Calculated properties

Q: What does r2SCAN+rVV10 give for the reaction N-[C3H7Cl2Si]* + HfCl4 → N-HfCl3* + [C3H7Cl2Si]Cl at a full inhibitor layer of trichloro(propyl)silane (bound by Si(nPr)Cl3 + H* → SiC3H7Cl2* + HCl; 2.6 per nm²), less one molecule per cell, on NH2/NH-terminated amorphous Si3N4 (4.3 NH2/nm², 4.3 NH/nm²) (1.16 nm² cell) (remark: an unconfirmed saddle; one patch of a glass that a learned potential made; the slab has a lower form)?
A: The reacting Si-Cl distance at the transition state is 2.15 Å, the reacting Hf-N distance at the transition state is 2.22 Å, the reacting Si-N distance at the transition state is 2.17 Å and the reacting Hf-Cl distance at the transition state is 3.37 Å.

Q: What does r2SCAN+rVV10 give for the reaction O-[C4H12NSi]* + HfCl4 → O-HfCl3* + [C4H12NSi]Cl at a full inhibitor layer of bis(dimethylamino)dimethylsilane (bound by SiMe2(NMe2)2 + H* → SiC4H12N* + C2H7N; 1.8 per nm²) on non-crystalline Al2O3 with 7.2 surface OH groups per square nanometer (1.11 nm² cell) (remark: an unconfirmed saddle; one patch of a glass that a learned potential made; the slab has a lower form)?
A: The reacting Si-Cl distance at the transition state is 2.17 Å, the reacting Hf-O distance at the transition state is 2.47 Å, the reacting Si-O distance at the transition state is 2.21 Å and the reacting Hf-Cl distance at the transition state is 2.67 Å.

Q: What does r2SCAN+rVV10 give for the reaction O-[C3H9Si]* + MoCl5 → O-MoCl4* + [C3H9Si]Cl at a full inhibitor layer of (dimethylamino)trimethylsilane (bound by SiMe3(NMe2) + H* → SiC3H9* + C2H7N; 3.9 per nm²), less one molecule per cell, on non-crystalline Ta2O5 with 4.7 surface OH groups per square nanometer (1.27 nm² cell) (remark: one patch of a glass that a learned potential made; the slab has a lower form)?
A: The reacting Si-Cl distance at the transition state is 2.32 Å, the reacting Mo-O distance at the transition state is 3.51 Å, the reacting Si-O distance at the transition state is 2.42 Å and the reacting Mo-Cl distance at the transition state is 2.45 Å.

Task: estimate the r2SCAN+rVV10 result for the reaction O-[C5H13O2Si]* + MoO2Cl2 → O-MoO2Cl* + [C5H13O2Si]Cl* at a full inhibitor layer of trimethoxy(propyl)silane (bound by Si(nPr)(OMe)3 + H* → SiC5H13O2* + CH4O; 2.5 per nm²), less one molecule per cell, on non-crystalline HfO2 with 6.7 surface OH groups per square nanometer (1.19 nm² cell) (remark: one patch of a glass that a learned potential made).
Answer: reacting Si-Cl distance at the transition state 4.29 Å, reacting Mo-O distance at the transition state 3.04 Å, reacting Si-O distance at the transition state 1.61 Å and reacting Mo-Cl distance at the transition state 2.35 Å